formula & case & method & result \\
\hline
[Ni(HO$_{2}$)(H$_{2}$O)$_{5}$]+ in water & octahedral, triplet, ligand bound by 1 O, protonated at O; ligand, in any protonation state: peroxide & ωB97M-V/SMD//B3LYP-D4 with 12 explicit outer waters & total intrinsic atomic orbital (IAO) charge on the outer waters 0.28 e \\
layered hexagonal (held flat) GaN with Li on 8.33% of the cation sites and Nb on 8.33% of the cation sites & stress-free, one quasi-random Ga40Li4Nb4N48 cell & r2SCAN+rVV10 & effective coordination number of N 3.8; average length of bonds to N 1.960 Å \\